compound & space group & case & theory & remark & result \\
\hline
NaYbSe$_2$ & #166 & - & GGA-PBE & 4f levels left out & calculated smallest valence-to-conduction band gap at the same k-point 2.953 eV \\
PdN$_6$H$_{12}$O$_4$ & #12 & +3.6% biaxial strain in the (001) plane & rev-vdW-DF2 & - & mean atomic volume 9.2 A^3/atom \\
Nb3Si & P42/n & on the lattice of Zr3Si & LDA & - & near-Fermi-level density of states (DOS, window half-width ≈ 0.4 eV) 0.907 states/eV per atom \\
B2 MgRh & - & - & r²SCAN & - & mean Fermi velocity ⟨v$_F$⟩ 7.127 10⁵ m/s; melting point 1704 K \\
CuSn$_2$ZnO$_4$ & #129 & - & PBE+D3(BJ) & - & near-Fermi-level density of states (DOS, window half-width ≈ 0.4 eV) 0.196 states/eV per atom; spin polarisation near the Fermi level -8.30 % \\
GeSiC & #44 & +2% biaxial strain in the (001) plane & GFN1-xTB (tight binding) & doubtful: the gap is so narrow that the bands may be crossed or inverted & calculated smallest valence-to-conduction band gap at the same k-point 0.101 eV \\
MoFeCuMg & #99 & - & PET-OMat-S (machine-learned potential) & without LO-TO splitting & ω$_{max}$(Γ) 280 1/cm \\
Cu$_2$InGaO$_4$ & #58 & +2% biaxial strain in the (100) plane & GGA-PBE & doubtful: the gap is so narrow that the bands may be inverted & electron effective mass 0.43 m0 \\